DFT results

At the r²SCAN level, GdNb2Mo2H4 (I4/mmm) shows an enthalpy of formation of -0.28 eV/atom.

At the r2SCAN+U level, the barium cobalt oxide Ba2Co2O5 (No. 4) shows an enthalpy of formation of -2.06 eV/atom.